Formula & Symmetry & Case & Functional & Remark & Result & measured \\
\hline
Al3Rh4Fe & I4/mmm & - & DFT (r2SCAN) & - & density ρ 8.59 g/cm³; cohesive energy (E_coh) 5.59 eV atom⁻¹; density of states at the Fermi level 0.242 per eV per atom & - \\
RhSrH7 & C2 & - & DFT (LDA) & - & density ρ 4.15 g/cm³ & - \\
VRh2Si & I4/mmm & - & DFT-PBE & - & formation energy -0.61 eV atom⁻¹ & - \\
Zr3Sc2Si3C & P6_3/mcm & - & DFT (r2SCAN) & - & density ρ 4.91 g/cm³; energy above the convex hull of competing phases 18 meV atom⁻¹; cohesive energy (E_coh) 6.09 eV atom⁻¹; density of states at the Fermi level 0.42 per eV per atom & - \\
GaTl2CsF6 & P2_1/m & - & hybrid DFT (HSE06) & - & mean atomic volume 19.7 Å3/atom & - \\
MoWSe2I2 & Imm2 & - & DFT (r2SCAN) & - & formation energy -0.48 eV atom⁻¹ & - \\
BaRu2O6 & P63/mmc & - & DFT (r2SCAN) & - & net magnetic moment μ 0.00 μB per atom & - \\
SrMnP2 & Cmme & double counting: following, kelvin: 600 & PBEsol+DMFT at 600 K, paramagnetic & - & DMFT bandgap Eg in the PM phase 0.0 eV; max. long-lived local moment mz (DMFT, PM phase) 4.0 μ_B; maximum DMFT instantaneous local moment √⟨m_z²⟩ 4.09 μ_B & - \\
Os2SrB2 & Fddd & - & DFT (r2SCAN) & - & formation energy -0.23 eV atom⁻¹ & - \\
Fe3ZnO4 & C2/c & - & r2SCAN+U & - & density ρ 6.07 g/cm³; energy above the convex hull of competing phases 42 meV atom⁻¹ & - \\
ZnNi6Zr2 & C2/m & - & DFT (r2SCAN) & - & mean atomic volume 13.0 Å3/atom & - \\
ZrLiAs2 & P4/nmm & - & DFT (r2SCAN) & - & modulus of elasticity in shear 57 GPa; Young's modulus E 140 GPa & - \\
Sn2AuKSb & I4mm & - & DFT-PBE & - & net magnetic moment μ 0.00 μB per atom & - \\
Al3CuNi2Sc3 & P-6 & - & DFT (r2SCAN) & - & energy above the convex hull of competing phases -13 meV atom⁻¹ & - \\
CBr3F & Pnma & - & r2SCAN+rVV10 & - & net magnetic moment μ 0.00 μB per atom & - \\
Li2CaZrF8 & I-4 & - & hybrid DFT (HSE06) & - & net magnetic moment μ 0.00 μB per atom & - \\
galena (PbS) & Fm-3m & - & DFT (r2SCAN) & - & net magnetic moment μ 0.00 μB per atom & - \\
TiRb2O3 & Cmcm & - & DFT (r2SCAN) & - & mean atomic volume 17.4 Å3/atom & - \\
CdS & Pm-3n & - & DFT-PBE & - & formation energy -0.59 eV atom⁻¹ & CdS (P63mc): formation enthalpy = -161.9 kJ/mol, or -0.839 eV/atom (single crystal, 298 K) \\
LuOBr & Pmmn & - & GW (G0W0 from r2SCAN) & - & calculated VBM–CBM gap 6.88 eV & - \\
TiSe2O6 & P-3 & - & r2SCAN+rVV10 & - & modulus of elasticity in shear 27 GPa; Young's modulus E 62 GPa & - \\
Pb3WO6 & R3 & - & DFT (r2SCAN) & - & formation energy -1.69 eV atom⁻¹ & - \\
CoCr4As4 & I4/m & - & DFT-PBEsol & the magnetic order is undecided & site magnetic moment (max.) 0.33 μ_B; μ0M 0.07 T; abs((N_↑ − N_↓)/(N_↑ + N_↓)) at EF 31 %; energy of the lowest non-ferromagnetic order relative to the ferromagnetic state 1 meV per magnetic atom & - \\
Fe2Mn3F12 & R-3c & - & r2SCAN+U & - & site magnetic moment (max.) 4.06 μ_B; μ0M 0.18 T; energy of the lowest non-ferromagnetic order relative to the ferromagnetic state -89 meV per magnetic atom & - \\
TlAuSb & Pnma & - & DFT (r2SCAN) & - & mean atomic volume 26.7 Å3/atom & - \\
RbYbF3 & Pm-3m & - & DFT (r2SCAN) & - & net magnetic moment μ 0.02 μB per atom & - \\
Re & Pm-3n & without spin polarization & DFT-PBE & - & density ρ 20.37 g/cm³; cohesive energy (E_coh) 7.67 eV atom⁻¹; density of states at the Fermi level 1.28 per eV per atom & Re (P63/mmc): cohesive energy = 187 kcal/mol (0 K); Re (hex, P63/mmc): density = 21 g/cm³ \\
ZnRuP & P4/nmm & - & DFT (r2SCAN) & - & density ρ 7.49 g/cm³; cohesive energy (E_coh) 4.12 eV atom⁻¹; density of states at the Fermi level 0.425 per eV per atom & - \\
Li2CoTcO4 & C2 & - & r2SCAN+U & - & mean atomic volume 9.3 Å3/atom & - \\
CuLaO3 & R-3c & - & DFT-PBE & - & density ρ 7.04 g/cm³; energy above the convex hull of competing phases 44 meV atom⁻¹; cohesive energy (E_coh) 5.40 eV atom⁻¹; density of states at the Fermi level 0.23 per eV per atom & - \\
InCuK4Te4 & I222 & - & r2SCAN+rVV10 & - & calculated minimum direct band gap 1.59 eV & - \\
RbNaZrF6 & Immm & - & DFT (r2SCAN) & - & net magnetic moment μ 0.00 μB per atom & - \\